Computed values

| compound | space group | case | method | remark | result |
|---|---|---|---|---|---|
| beryllium diphosphide (BeP2) | #14 | holes | r²SCAN with spin–orbit coupling | - | S (300 K, doping 1e+18 cm⁻³) 515 μV/K; S (300 K, doping 1e+19 cm⁻³) 318 μV/K; S (300 K, doping 1e+20 cm⁻³) 134 μV/K; S (300 K, doping 1e+21 cm⁻³) 30 μV/K |
| In3AgSb2Te2 | #115 | holes | HSE06 with spin–orbit coupling | - | S (300 K, doping 1e+18 cm⁻³) 406 μV/K; S (300 K, doping 1e+19 cm⁻³) 222 μV/K; S (300 K, doping 1e+20 cm⁻³) 84 μV/K; S (300 K, doping 1e+21 cm⁻³) 21 μV/K |
| Sr2H3I | #164 | electrons | r²SCAN with spin–orbit coupling | - | S (300 K, doping 1e+18 cm⁻³) -644 μV/K; S (300 K, doping 1e+19 cm⁻³) -446 μV/K; S (300 K, doping 1e+20 cm⁻³) -251 μV/K; S (300 K, doping 1e+21 cm⁻³) -94 μV/K |
| In5AgTe8 | #111 | electrons | r²SCAN with spin–orbit coupling | The undoped crystal's own electrons and holes change the coefficient by 10 μV/K or more up to 10¹⁸ per cm³ at 900 K, and the second set's often at heavier doping and lower temperature too. Those values hang on the gap, and on giving electrons and holes the same relaxation time. r2SCAN usually makes a gap too narrow. HSE06 gives these bands a gap of 0.90 eV | S (300 K, doping 1e+18 cm⁻³) -235 μV/K; S (300 K, doping 1e+19 cm⁻³) -116 μV/K; S (300 K, doping 1e+20 cm⁻³) -65 μV/K |
| ZrBa6O8 | #225 | electrons | HSE06 with spin–orbit coupling | - | S (300 K, doping 1e+18 cm⁻³) -452 μV/K; S (300 K, doping 1e+19 cm⁻³) -262 μV/K; S (300 K, doping 1e+20 cm⁻³) -125 μV/K; S (300 K, doping 1e+21 cm⁻³) -56 μV/K |
| Ca4MgF10 | I4/m | holes | r²SCAN with spin–orbit coupling | - | S (300 K, doping 1e+18 cm⁻³) 741 μV/K; S (300 K, doping 1e+19 cm⁻³) 542 μV/K; S (300 K, doping 1e+20 cm⁻³) 346 μV/K; S (300 K, doping 1e+21 cm⁻³) 160 μV/K |
| LiBa2AlS4 | P21/m | holes | HSE06 with spin–orbit coupling | - | S (300 K, doping 1e+18 cm⁻³) 555 μV/K; S (300 K, doping 1e+19 cm⁻³) 359 μV/K; S (300 K, doping 1e+20 cm⁻³) 176 μV/K; S (300 K, doping 1e+21 cm⁻³) 43 μV/K |
| Ba2(NO3)(OH)3 | P-62m | electrons | r²SCAN with spin–orbit coupling | The electrons are so heavy that they may hop rather than move in bands, which the calculation assumes | S (300 K, doping 1e+18 cm⁻³) -680 μV/K; S (300 K, doping 1e+19 cm⁻³) -482 μV/K; S (300 K, doping 1e+20 cm⁻³) -288 μV/K; S (300 K, doping 1e+21 cm⁻³) -119 μV/K |
| In2ZnTeS3 | #1 | electrons | HSE06 with spin–orbit coupling | - | S (300 K, doping 1e+18 cm⁻³) -292 μV/K; S (300 K, doping 1e+19 cm⁻³) -118 μV/K; S (300 K, doping 1e+20 cm⁻³) -32 μV/K |
| johachidolite (AlCaB3O7) | - | electrons | r²SCAN with spin–orbit coupling | - | S (300 K, doping 1e+18 cm⁻³) -488 μV/K; S (300 K, doping 1e+19 cm⁻³) -293 μV/K; S (300 K, doping 1e+20 cm⁻³) -122 μV/K; S (300 K, doping 1e+21 cm⁻³) -41 μV/K |
| trisodium arsenide (Na3As) | #194 | electrons | HSE06 with spin–orbit coupling | - | S (300 K, doping 1e+18 cm⁻³) -197 μV/K; S (300 K, doping 1e+19 cm⁻³) -66 μV/K |
| Al2InAs3 | #9 | electrons | HSE06 with spin–orbit coupling | - | S (300 K, doping 1e+18 cm⁻³) -374 μV/K; S (300 K, doping 1e+19 cm⁻³) -220 μV/K; S (300 K, doping 1e+20 cm⁻³) -102 μV/K; S (300 K, doping 1e+21 cm⁻³) -43 μV/K |
| CsAlN4H8 | #85 | electrons | HSE06 with spin–orbit coupling | - | S (300 K, doping 1e+18 cm⁻³) -378 μV/K; S (300 K, doping 1e+19 cm⁻³) -190 μV/K; S (300 K, doping 1e+20 cm⁻³) -57 μV/K |
| Sn2Zn2As3N | #5 | electrons | r²SCAN with spin–orbit coupling | The undoped crystal's own electrons and holes change the coefficient by 10 μV/K or more up to 10¹⁸ per cm³ at 300 K, up to 10¹⁹ at 600 K and up to 10¹⁹ at 900 K, and the second set's often at heavier doping and lower temperature too. Those values hang on the gap, and on giving electrons and holes the same relaxation time. r2SCAN usually makes a gap too narrow. HSE06 gives these bands a gap of 0.27 eV | S (300 K, doping 1e+18 cm⁻³) -79 μV/K; S (300 K, doping 1e+19 cm⁻³) -44 μV/K |
| PtZnMgO4 | #74 | electrons | r²SCAN with spin–orbit coupling | - | S (300 K, doping 1e+18 cm⁻³) -413 μV/K; S (300 K, doping 1e+19 cm⁻³) -224 μV/K; S (300 K, doping 1e+20 cm⁻³) -108 μV/K; S (300 K, doping 1e+21 cm⁻³) -62 μV/K |
| CeHf7O16 | P1 | electrons | HSE06 with spin–orbit coupling | The electrons are so heavy that they may hop rather than move in bands, which the calculation assumes | S (300 K, doping 1e+18 cm⁻³) -808 μV/K; S (300 K, doping 1e+19 cm⁻³) -609 μV/K; S (300 K, doping 1e+20 cm⁻³) -411 μV/K; S (300 K, doping 1e+21 cm⁻³) -210 μV/K |
| TiSrBaS4 | #11 | holes | HSE06 with spin–orbit coupling | - | S (300 K, doping 1e+18 cm⁻³) 640 μV/K; S (300 K, doping 1e+19 cm⁻³) 441 μV/K; S (300 K, doping 1e+20 cm⁻³) 243 μV/K; S (300 K, doping 1e+21 cm⁻³) 67 μV/K |
| pyrite-type platinum dinitride | - | electrons | HSE06 with spin–orbit coupling | - | S (300 K, doping 1e+18 cm⁻³) -598 μV/K; S (300 K, doping 1e+19 cm⁻³) -403 μV/K; S (300 K, doping 1e+20 cm⁻³) -230 μV/K; S (300 K, doping 1e+21 cm⁻³) -146 μV/K |
| RhTaGe | #62 | holes | r²SCAN with spin–orbit coupling | The undoped crystal's own electrons and holes change the coefficient by 10 μV/K or more up to 10²¹ per cm³ at 300 K, up to 10²¹ at 600 K and up to 10²¹ at 900 K, and the second set's often at heavier doping and lower temperature too. Those values hang on the overlap, and on giving electrons and holes the same relaxation time. HSE06 gives these bands no gap | S (300 K, doping 1e+18 cm⁻³) 19 μV/K; S (300 K, doping 1e+19 cm⁻³) 19 μV/K; S (300 K, doping 1e+20 cm⁻³) 22 μV/K; S (300 K, doping 1e+21 cm⁻³) 23 μV/K |
| Cr2PbTl2O8 | #166 | holes | r²SCAN with spin–orbit coupling | - | S (300 K, doping 1e+18 cm⁻³) 714 μV/K; S (300 K, doping 1e+19 cm⁻³) 516 μV/K; S (300 K, doping 1e+20 cm⁻³) 320 μV/K; S (300 K, doping 1e+21 cm⁻³) 134 μV/K |
| Rb2Te5 | #12 | holes | r²SCAN with spin–orbit coupling | The undoped crystal's own electrons and holes change the coefficient by 10 μV/K or more up to 10¹⁸ per cm³ at 600 K and up to 10¹⁹ at 900 K, and the second set's often at heavier doping and lower temperature too. Those values, of which some even have their sign reversed, hang on the gap, and on giving electrons and holes the same relaxation time. r2SCAN usually makes a gap too narrow. HSE06 gives these bands a gap of 0.76 eV | S (300 K, doping 1e+18 cm⁻³) 385 μV/K; S (300 K, doping 1e+19 cm⁻³) 197 μV/K; S (300 K, doping 1e+20 cm⁻³) 67 μV/K; S (300 K, doping 1e+21 cm⁻³) 56 μV/K |
| ordered Sc0.125Ga0.875N | #8 | holes | HSE06 with spin–orbit coupling | - | S (300 K, doping 1e+18 cm⁻³) 632 μV/K; S (300 K, doping 1e+19 cm⁻³) 436 μV/K; S (300 K, doping 1e+20 cm⁻³) 250 μV/K; S (300 K, doping 1e+21 cm⁻³) 101 μV/K |
| Al2ZnSe2S2 | #5 | holes | r²SCAN with spin–orbit coupling | - | S (300 K, doping 1e+18 cm⁻³) 632 μV/K; S (300 K, doping 1e+19 cm⁻³) 435 μV/K; S (300 K, doping 1e+20 cm⁻³) 248 μV/K; S (300 K, doping 1e+21 cm⁻³) 87 μV/K |
| barium zinc divanadate (BaZnV2O7) | #14 | electrons | r²SCAN with spin–orbit coupling | The electrons are so heavy that they may hop rather than move in bands, which the calculation assumes | S (300 K, doping 1e+18 cm⁻³) -749 μV/K; S (300 K, doping 1e+19 cm⁻³) -551 μV/K; S (300 K, doping 1e+20 cm⁻³) -353 μV/K; S (300 K, doping 1e+21 cm⁻³) -156 μV/K |